DFT results

perovskite SrZrO3 with 1 Ta for Zr and 1 N for O in 8 formula units, lowest arrangement found, stress-free, space group P1 by r2SCAN+rVV10 (remark: not checked against measurements) => effective coordination number of Zr 6, maximum Zr displacement from the ideal position 0.03 Å, avg. bond distance for Ta 2.012 Å, minimum first-shell bond length R_min of Ta 1.894 Å, effective coordination number of Ta 5.7, maximum Ta displacement from the ideal position 0.12 Å
perovskite SrZrO3 with 1 Y for Zr and 1 F for O in 8 formula units, lowest arrangement found, stress-free, space group P1 by r2SCAN+rVV10 (remark: not checked against measurements) => effective coordination number of Zr 5.9, maximum Zr displacement from the ideal position 0.13 Å, avg. bond distance for Y 2.204 Å, minimum first-shell bond length R_min of Y 2.161 Å, effective coordination number of Y 5.9, maximum Y displacement from the ideal position 0.07 Å